r2SCAN+rVV10 gives orthorhombic CrGeOS in Amm2 a magnetization M of 0.00 μ_B/atom.

r2SCAN+U gives Li2InCrO4 in I-4m2 a magnetization M of 0.00 μ_B/atom.

r2SCAN predicts that cubic Ba4YNb3O12 in Im-3m has a magnetization M of 0.09 μ_B/atom.

r2SCAN gives cubic WMn4Ru in F-43m a magnetization M of 0.00 μ_B/atom.

r2SCAN gives FePd8Au3 in P-1 a magnetization M of 0.43 μ_B/atom.

r2SCAN predicts that tetragonal Cr2FeNi9 in P4/mmm has a magnetization M of 1.10 μ_B/atom.

r2SCAN predicts that rhombohedral ScV6Sn4 in R-3m has a magnetization M of 0.00 μ_B/atom.

r2SCAN+U predicts that monoclinic Ba3SrCo4O12 in Pm has a magnetization M of 0.00 μ_B/atom.

r2SCAN+rVV10 predicts that monoclinic K2LiNpSe4 in P2/m has a magnetization M of 0.00 μ_B/atom.

r2SCAN gives TlFeNpO6 in P-31c a magnetization M of 0.00 μ_B/atom.

r2SCAN predicts that orthorhombic YPu3N4 in Cmmm has a magnetization M of 1.84 μ_B/atom.

r2SCAN+U predicts that triclinic BaYCo2O5 in P1 has a magnetization M of 0.07 μ_B/atom.

r2SCAN+U+rVV10 gives Fe2Cl13 in P-1 a magnetization M of 0.00 μ_B/atom.

r2SCAN+rVV10 predicts that orthorhombic La3CoSb in Pnma has a magnetization M of 0.00 μ_B/atom.

r2SCAN predicts that monoclinic V3RhC in C2/m has a magnetization M of 0.00 μ_B/atom.

r2SCAN predicts that La2Fe2O5S2 in C2/m has a magnetization M of 0.00 μ_B/atom.

r2SCAN gives Y2HfCo in Pnma a magnetization M of 0.00 μ_B/atom.

r2SCAN predicts that monoclinic Li3Ca2USe6 in C2/m has a magnetization M of 0.00 μ_B/atom.

r2SCAN predicts that tetragonal Ba5Pd2Ga in I4/mcm has a magnetization M of 0.06 μ_B/atom.

r2SCAN+U predicts that orthorhombic Sr3CaFe4O12 in Amm2 has a magnetization M of 0.80 μ_B/atom.

r2SCAN+U predicts that Co2Ti3V(PO4)6 in P1 has a magnetization M of 0.08 μ_B/atom.

r2SCAN+U gives Li5Fe2(CO3)2(PO4)2 in P1 a magnetization M of 0.00 μ_B/atom.

r2SCAN gives Sr3RhTi2O9 in P-3m1 a magnetization M of 0.07 μ_B/atom.

r2SCAN+U+rVV10 gives trigonal Rb3NaCr2Cl9 in P-3m1 a magnetization M of 0.47 μ_B/atom.

r2SCAN predicts that monoclinic Sc4ZrCo in C2/m has a magnetization M of 0.02 μ_B/atom.

r2SCAN gives tetragonal CuFeS2 (copper iron sulfide) in I-42d a magnetization M of 0.00 μ_B/atom.

r2SCAN+rVV10 gives triclinic C6H14CuN4O12 in P-1 a magnetization M of 0.03 μ_B/atom.

r2SCAN gives Mn3Si in Pmm2 a magnetization M of 0.00 μ_B/atom.

r2SCAN+U gives PbCoOsO6 in P312 a magnetization M of 0.00 μ_B/atom.

r2SCAN gives rhombohedral CaSc(BO3)2 in R-3 a magnetization M of 0.10 μ_B/atom.

r2SCAN+U gives Cs4FeO4 in P21/c a magnetization M of 0.00 μ_B/atom.

r2SCAN gives HfTiCu2 in Pmmn a magnetization M of 0.36 μ_B/atom.